Simulation summary

We ran LDA on NaMgP (P6_3mc, hexagonal) ((0001) plane strained biaxially by +0.75%) and found that its volume is 24 Å³/atom.
When YSc3AlInAs6 (Pmm2, orthorhombic) is calculated with PBEsol, the volume is 21 Å³/atom.
We ran PBEsol on Hf2Ti2C3N (R-3m) and found that its volume is 11 Å³/atom.
We ran SevenNet-l3i5 (machine-learned potential) on MgCdZnO3 (P-3m1, trigonal) ((11-20) plane strained biaxially by +2%) and found that its volume is 11 Å³/atom.
We ran PBEsol on Mg2SnGeO6 (Cm, monoclinic) ((100) plane strained biaxially by +0.8%) and found that its volume is 12 Å³/atom.
We ran PET-OMAD-S+D3(BJ) (machine-learned potential) on Pb2AlTaO6 (P4/mmm, tetragonal) ((001) plane strained biaxially by +1%) and found that its volume is 12 Å³/atom.
When FeCo2Ni (P4/mmm, tetragonal) ([100] axis strained uniaxially by -2%) is calculated with LDA, the volume is 10 Å³/atom.
When GdCu8P4 (I4/m, tetragonal) is calculated with PBE+U, the volume is 14 Å³/atom.
When MgCdAl4O8 (F-43m, cubic) is calculated with MACE-MPA-0 (machine-learned potential), the volume is 10 Å³/atom.
We ran PBE on In4P2AsSb (Pm, monoclinic) and found that its volume is 30 Å³/atom.
When Ga3Sb2As (Imm2) is calculated with PBEsol, the volume is 27 Å³/atom.
When Ge5Si (Imm2, orthorhombic) is calculated with r2SCAN, the volume is 22 Å³/atom.